Simulation summary

crystal; case; functional; Nb–F bond length [Å]; length of the terminal Nb–oxo bond [Å]; d_min(Nb–OH) [Å]; longest Nb–OH bond [Å]; Nb–O distance to the aqua ligand [Å]
NbOF(OH)3(H2O)⁻ (aq); singlet with a distorted octahedral ligand arrangement; B3LYP-D4/C-PCM with no outer waters; 1.999; 1.751; 1.985; 2.016; 2.537